vacant O site with 2 N occupying 2 adjacent O sites, near the amorphous HfO2/amorphous In2O3 interface, depth in a-In2O3 = 1.3 Å, relative to interface 1; r²SCAN (remark: one site in one model; the glass itself may hold the carrier; a nearby site is lower; a lower state of another sort isn't counted; the same calculation in HSE06 missed its lab check); Fermi level above the amorphous In2O3 VBM at which charge states +4 and +2 have equal formation energy 0.22 eV
aqueous [ScCl(OH)(H2O)4]⁺, octahedral, singlet; ωB97M-V/SMD//B3LYP-D4 with no outer waters; partial charge on Sc from IAO population analysis 1.29 e; IAO charge on the Cl ligand -0.55 e; mean IAO fragment charge per aquo ligand 0.18 e; sum of IAO atomic charges over the OH ligand -0.47 e; most positive H atomic charge (IAO) 0.444 e
gas-phase reaction TeCl(NEt2) → TeCl + NEt2; a collision-limit estimate on ωB97M-V//PBE0-D3(BJ) (remark: not checked against measurements; spin-orbit coupling is treated only roughly); log10 of the upper limit to the high-pressure-limit rate constant (s⁻¹) at 200 °C -1.9; log10 of the upper limit to the high-pressure-limit rate constant (s⁻¹) at 300 °C 1.7; log10 of the upper limit to the high-pressure-limit rate constant (s⁻¹) at 400 °C 4.2
a-InGaZnO4 (low density, 4.75 g/cc), Ga atom (bonded to 4 O at 1.82 to 1.88 Å) (the highest in coupling of 3 such), melt-quench model no. 2, without defects; LAK on r2SCAN geometries (remark: such values missed their lab check; a learned potential made the glass); ⁷¹Ga C_Q 13.3 MHz
OH-terminated amorphous Al2O3 (7.2 OH nm⁻²), full inhibitor layer of CF3COOH (bound by CF3COOH + OH* → C2O2F3* + H2O), 1.11 nm² supercell, coverage of 3.6 molecules/nm²; r2SCAN+rVV10 (remark: one patch of a glass that a learned potential made; the slab has a lower form); average O-Al distance in the surface bonds 1.90 Å; mean charge of a molecule's largest adsorbed fragment from Bader analysis -0.88 e; shift in the slab cell's dipole moment on inhibitor coverage, relative to the uninhibited surface (positive end towards vacuum counted as positive) -0.83 e Å
NH3 adsorbed on bare CoSi2(111), ending in a Si-Co-Si trilayer, coverage 0.91 per nm², intact; RPBE; shortest N-Si bond length between adsorbate and surface 2.02 Å
AlMe3 adsorbed on Si0.5Ge0.5(100)-(2×1), with one Cl on each dimer atom, adsorbed without dissociation, 0.82/nm²; rev-vdW-DF2//r2SCAN+rVV10 (remark: not checked against measurements; one random arrangement of the alloy; at best metastable, as a reacted form is lower in r2SCAN+rVV10); ΔE_ads relative to ½ Al2(CH3)6(g) 0.07 eV
ruthenium–cadmium neutral-atom pair in isolation, zero of energy at infinitely separated atoms, lowest electronic state obtained; scalar-relativistic MP2 (remark: not checked against measurements); energy relative to the separated atoms at R = 1.5 Å 26.39 eV; energy relative to the separated atoms at R = 1.6 Å 17.46 eV; energy relative to the separated atoms at R = 1.8 Å 6.808 eV; energy relative to the separated atoms at R = 2 Å 2.113 eV; energy relative to the separated atoms at R = 2.2 Å 0.257 eV; energy relative to the separated atoms at R = 2.4 Å -0.297 eV